First-principles data

AlF3 adsorbed on the clean Cu(111) surface, coverage 1.14 per nm², intact | rev-vdW-DF2 | minimum Al-Cu distance between adsorbate Al and surface Cu: 2.60 Å